Computed values

Crystal  System  Method  Remark  s contribution to the local spin moment in the PAW sphere [electrons]  p component of the local spin magnetization in the PAW sphere [electrons]  d-orbital spin population in the atom's PAW sphere [electrons]
amorphous InGaZnO4  In atom (neighbours O at 2.09, 2.11, 2.12, 2.13 and 2.15 Å; nearest metal Ga at 2.93 Å; 2.5 Å from the defect) at an O vacancy (charge +1; the missing O was bonded to 1 In, 1 Ga and 2 Zn; nearest metals Ga at 1.9 Å, Zn at 2.0 Å, In at 2.5 Å, Zn at 2.6 Å and Zn at 3.3 Å)  HSE06 on r2SCAN geometries  a learned potential made the glass; it may ionize in a larger cell; this form is never the stable one in HSE06  0.008  0.004  0.002